First-principles data

HISS predicts that the neutral platinum vacancy (site 1 of 5) in La<sub>2</sub>Pt<sub>8</sub>P (Cm) (cell size N<sub>atoms</sub> = 33) has a density of states within about 0.4 eV of the Fermi level of 0.330 states/eV per atom.
r2SCAN meta-GGA predicts that a scandium-for-zirconium substitution in YZr<sub>2</sub>N<sub>3</sub> (P-3m1) (1 in every 8 substituted) has a density of states within about 0.4 eV of the Fermi level of 0.258 states/eV per atom.
GGA-PBEsol gives a molybdenum-for-niobium substitution in Hf<sub>4</sub>NbC<sub>5</sub> (I4/m) (1 in every 4 substituted) a density of states within about 0.4 eV of the Fermi level of 0.245 states/eV per atom.
r2SCAN meta-GGA gives SrMg<sub>8</sub>Ir<sub>4</sub> (I4/mmm) a density of states within about 0.4 eV of the Fermi level of 0.647 states/eV per atom.
MVS gives Cl substituting for S (site 2 of 2) in Sc6Se2S3 (C2/m) (1 in 9) a density of states within about 0.4 eV of the Fermi level of 0.543 states/eV per atom.
BEEF-vdW predicts that the neutral germanium self-interstitial in BaMg<sub>4</sub>Ge<sub>3</sub> (P4/mmm) (cell size N<sub>atoms</sub> = 32) has a density of states within about 0.4 eV of the Fermi level of 0.225 states/eV per atom.
PBEsol+U predicts that Ra<sub>2</sub>CuPoO<sub>6</sub> (Fm-3m) has a density of states within about 0.4 eV of the Fermi level of 0.485 states/eV per atom.
DFT-LDA gives As (Imma) a density of states within about 0.4 eV of the Fermi level of 0.117 states/eV per atom.
HSE06 hybrid DFT gives a cadmium-for-silver substitution in Zr<sub>4</sub>Ag (I4/mmm) (1 in every 5 substituted) a density of states within about 0.4 eV of the Fermi level of 0.808 states/eV per atom.
GGA-PBEsol gives a germanium-for-aluminum substitution in MnCo<sub>3</sub>Al<sub>2</sub> (P4/mmm) (1 in every 8 substituted) a density of states within about 0.4 eV of the Fermi level of 0.601 states/eV per atom, a spin polarisation near the Fermi level of 58.08 %, a net spin moment of the cell of 17.81 μB and a largest spin moment on one atom of 2.708 μB.
HSE12s gives NiSe (P-3m1) a density of states within about 0.4 eV of the Fermi level of 0.610 states/eV per atom.
r2SCAN meta-GGA gives Sb substituting for Sn in Ti5Ga2Sn (Fmmm) (1 in 4) a density of states within about 0.4 eV of the Fermi level of 1.167 states/eV per atom.